Calculated properties

When Be-doped polar orthorhombic Hf0.5Zr0.5O2 (Pca2₁) with Be on 3.12% of cation sites and charge-compensating vacancies on 1.56% of O sites ((001) thin film under 0% biaxial strain, one quasirandom Zr16Hf15BeO63 supercell) is calculated with r²SCAN+rVV10, the ECN(Be) is 3.0, the mean bond length around Be is 1.563 Å, the ECN(Hf) is 6.7, the mean bond length around Hf is 2.127 Å, the ECN(Zr) is 6.6 and the mean bond length around Zr is 2.142 Å.